At the PBE+D3(BJ) level, an isolated sheet of NbSe$_{2}$Te$_{6}$W$_{3}$ (Pm) (1-layer-thick film) (remark: doubtful) shows a workfunction of 4.37 eV. According to DFT (r2SCAN), Bi$_{3}$Li$_{4}$Mg (I4/mmm) (remark: doubtful) has a density of states within about 0.4 eV of the Fermi energy of 0.364 states/eV per atom. At the DFT (r2SCAN) level, C16 RhZr$_{2}$ shows a density of states within about 0.4 eV of the Fermi energy of 1.186 states/eV per atom. At the DFT (PBE) level, the (110) surface of zinc-blende InSb (F-43m) (4.7 Å film) shows an electron affinity of 3.78 eV. When the (110) surface of InSb (F-43m) is measured, the electron affinity is 4.59 eV (single crystal, (110) face, photoelectric threshold minus gap).